Computed values

compound & space group & system & functional & remark & result \\
\hline
LaScC & Pmmn & substitutional Sr on the La site (SrLa), 1/12 substitution & AM05 & doubtful: it includes the strain energy of another functional's geometry & substitution energy 0.4 eV \\
FrK$_2$As & Fm-3m & - & HSE06 hybrid DFT & doubtful: it includes the strain energy of another functional's geometry & ΔE$_f$ -0.3 eV/atom \\
YIrGa & Pnma & (001)-oriented surface, 3.8 Å slab & HSE06 hybrid DFT & doubtful: it includes the strain energy of another functional's geometry & surface formation energy 1.3 J/m² \\
ordered GeS$_{0.5}$Se$_{0.5}$ & - & neutral antisite Ge on the Se sublattice (GeSe) in a sheet, 32-atom supercell, elemental reference states & DFT-LDA & doubtful: it includes the strain energy of another functional's geometry & energy of formation 2.3 eV \\
LaScAl$_2$ & P4/mmm & (110)-oriented surface, 12.5 Å slab & r2SCAN meta-GGA & - & average DOS within approximately ±0.2 eV of the Fermi level 0.654 states/eV per atom \\
Sc5Si3 & P63/mcm & Zr substituting for Sc (8-fold site), 1 in 30 & r²SCAN+SOC & doubtful: it includes the strain energy of another functional's geometry & substitution energy 0.1 eV \\
HfIrCoAl & I-4m2 & - & HSE06 hybrid DFT & - & V/N 15 Å3/atom \\
KNbO3 & P4mm & Eu substituting for K, 1 in 6 & DFT (PBEsol) & doubtful & net spin magnetization integrated over the cell 6.823 μ_B; maximum site-projected spin moment 6.636 μ_B \\
ordered Hf$_{0.25}$Zr$_{0.25}$Ti$_{0.5}$Se$_2$ & C2/m & sheet, 1L nanosheet & MS-PBEl & doubtful: it includes the strain energy of another functional's geometry & ΔE$_f$ -1.2 eV/atom \\
BiSb$_2$GaTe$_6$ & P1 & - & rVV10 & doubtful: the cell's symmetry or starting geometry may have kept it from a lower structure & average DOS within approximately ±0.4 eV of the Fermi level 0.309 states/eV per atom \\
LaAuS$_2$ & C2/m & substitutional Pr on the La site (PrLa), 1/9 substitution & DFT (PBEsol) & doubtful: a missing or small moment may come from starting with too little spin, or none & substitution energy 1.3 eV \\
ScNbGe & - & (001) film, ~7 Å thick, indexed on the ordered crystal's axes, outermost Sc replaced by Sb & HSE06 hybrid DFT & doubtful & average DOS within approximately ±0.2 eV of the Fermi level 0.325 states/eV per atom \\
lead hafnium oxide & C2/m & (110)-oriented surface, 3.7 Å slab & r2SCAN meta-GGA & - & valence band maximum below the vacuum level 5.7 eV \\
SrZn2Al5 & Immm & (100) surface, 10.4 Å film & HSE06 hybrid DFT & - & average DOS within approximately ±0.2 eV of the Fermi level 0.306 states/eV per atom \\
Pt2B & P63/mmc & Au substituting for Pt, 1 in 16 & AM05 & doubtful: it includes the strain energy of another functional's geometry & substitution energy 0.7 eV \\
CaZnP & C2/m & (001) surface, 6.3 Å film & r²SCAN-L & - & valence band maximum below the vacuum level 3.1 eV \\
Co4PtNi8 & C2/m & (001) surface, 10.2 Å film & DFT (PBEsol) & - & average DOS within approximately ±0.2 eV of the Fermi level 1.409 states/eV per atom; near-E$_F$ spin polarization -75.66 %; maximum site-projected spin moment 1.985 μ_B \\
Cd$_5$BeS$_3$Te$_3$ & Cm & - & HSE06 hybrid DFT & - & calculated energy band gap 1.7 eV \\
orthorhombic YMn8Fe4 & Immm, #71 & - & DFT (PBEsol) & doubtful & lattice parameter a 4.596 angstrom; unit-cell edge length b 8.134 angstrom; cell parameter along the c axis 8.135 angstrom \\
trigonal Cs2ThI6 & P-3m1 & iodine-site bromine, 1 in 18 & DFT (PBEsol) & - & substitution energy -0.5 eV \\
Ni2SnSb & - & (010) film, about 10 Å thick (on the ordered crystal's own axes) & HSE06 hybrid DFT & - & E$_{vac}$ − E$_F$ 4.6 eV \\
Au$_5$Sn$_4$ & I4/m & - & DFT (PBEsol) & - & calculated energy band gap 0.0 eV \\
NbW$_3$Ni$_4$Ge$_4$ & Pm & - & r2SCAN meta-GGA & - & ΔE$_f$ -0.1 eV/atom \\
CoAgAl$_2$ & Cmme & - & r2SCAN meta-GGA & - & ΔE$_f$ -0.2 eV/atom \\